Calculated properties

We ran DFT (r2SCAN) on the rubidium rhenium fluoride RbReF6 (R-3) (remark: the magnetic order is undecided) and found that its largest atomic moment is 0.91 μB, its magnetisation is 0.18 T and its lead of parallel spins over the best other order is 0.0 meV per magnetic atom.